Calculated properties

gaseous Fe(chd)(CO)3, name: tricarbonyl(1,3-cyclohexadiene)iron by B2GP-PLYP-D3(BJ)//ωB97X-D3(BJ) (remark: not checked against measurements; the double hybrid and the other functionals disagree) → vertical ionization energy 8.75 eV, adiabatic ionization energy (AIE) 8.31 eV
gaseous YH(NEtMe)2, name: bis(ethylmethylamido)hydridoyttrium by ωB97M-V//ωB97X-D3(BJ) (remark: not checked against measurements) → vertical ionization energy 7.67 eV, adiabatic ionization energy (rearranged cation) 6.96 eV, VEA 0.07 eV, EA (adiabatic) 0.38 eV, VDE of the anion 0.60 eV
gaseous Pt(CO)2(PMe3), name: dicarbonyl(trimethylphosphine)platinum by B2GP-PLYP-D3(BJ)//ωB97X-D3(BJ) (remark: not checked against measurements) → vertical ionization energy 7.85 eV, adiabatic ionization energy (AIE) 7.06 eV, VEA 0.39 eV, EA (adiabatic) 0.59 eV, VDE of the anion 0.69 eV
gaseous LaCl3(NMe3), name: trichloro(trimethylamine)lanthanum by PBE0-D3(BJ)//ωB97X-D3(BJ) (remark: not checked against measurements) → vertical ionization energy 9.93 eV, IP_ad (cation is a complex of weakly interacting fragments) 8.34 eV, EA (adiabatic) 0.56 eV, VDE of the anion 1.21 eV
gaseous Pt(CO)2(CNMe), name: dicarbonyl(methyl isocyanide)platinum by CCSD(T)//ωB97X-D3(BJ) (remark: not checked against measurements) → vertical ionization energy 8.24 eV, adiabatic ionization energy (AIE) 7.39 eV, VEA 0.32 eV, EA (adiabatic) 0.76 eV, VDE of the anion 1.24 eV
gaseous Cu(acac)(PMe3), name: (acetylacetonato)(trimethylphosphine)copper by r²SCAN-D4//ωB97X-D3(BJ) (remark: not checked against measurements; the double hybrid and the other functionals disagree) → vertical ionization energy 6.76 eV, adiabatic ionization energy (AIE) 6.33 eV
gaseous SiCl3(NEtMe), name: trichloro(ethylmethylamino)silane by CCSD(T)//ωB97X-D3(BJ) (remark: not checked against measurements) → vertical ionization energy 9.14 eV, adiabatic ionization energy (AIE) 8.54 eV, EA (adiabatic) 0.13 eV, VDE of the anion 2.34 eV
gaseous SbCl2(OiPr), name: dichloro(isopropoxo)antimony by ωB97M-V//ωB97X-D3(BJ) (remark: not checked against measurements) → vertical ionization energy 10.32 eV, EA (adiabatic) 1.49 eV, VDE of the anion 3.37 eV
gaseous Zr(GeH3)(NMe2)3, name: tris(dimethylamido)(germyl)zirconium by PBE0-D3(BJ)//ωB97X-D3(BJ) (remark: not checked against measurements) → vertical ionization energy 7.59 eV, adiabatic ionization energy (AIE) 7.12 eV, EA (adiabatic) 0.16 eV, VDE of the anion 0.64 eV
gaseous W(CO)5(py), name: pentacarbonyl(pyridine)tungsten by PBE0-D3(BJ)//ωB97X-D3(BJ) (remark: not checked against measurements) → vertical ionization energy 7.41 eV, adiabatic ionization energy (AIE) 7.27 eV, VEA 0.67 eV, EA (adiabatic) 0.96 eV, VDE of the anion 1.05 eV
gaseous Fe(CO)4(N2), name: tetracarbonyl(dinitrogen)iron by r²SCAN-D4//ωB97X-D3(BJ) (remark: not checked against measurements; the double hybrid and the other functionals disagree) → vertical ionization energy 8.46 eV, adiabatic ionization energy (AIE) 7.87 eV, VEA 0.61 eV, adiabatic electron affinity (AEA) with the anion as a loose complex of fragments 1.94 eV
gaseous Sb(OH)(OiPr)2, name: hydroxodiisopropoxoantimony by ωB97M-V//ωB97X-D3(BJ) (remark: not checked against measurements) → vertical ionization energy 9.55 eV, adiabatic ionization energy (AIE) 8.92 eV, EA (adiabatic) 0.37 eV, VDE of the anion 2.10 eV
gaseous P(NHMe)3, name: tris(methylamino)phosphine by PBE0-D3(BJ)//ωB97X-D3(BJ) (remark: not checked against measurements) → vertical ionization energy 7.70 eV, adiabatic ionization energy (AIE) 6.88 eV
gaseous MoO2H(iPr-amd), name: (N,N'-diisopropylacetamidinato)hydridodioxomolybdenum by ωB97M-V//ωB97X-D3(BJ) (remark: not checked against measurements) → vertical ionization energy 8.48 eV, adiabatic ionization energy (rearranged cation) 6.18 eV, EA (adiabatic) 1.09 eV, VDE of the anion 2.34 eV
gaseous VEt3(OH), name: triethyl(hydroxo)vanadium by PBE0-D3(BJ)//ωB97X-D3(BJ) (remark: not checked against measurements) → vertical ionization energy 7.13 eV, adiabatic ionization energy (AIE) 6.79 eV, VEA 0.76 eV, EA (adiabatic) 1.29 eV, VDE of the anion 1.72 eV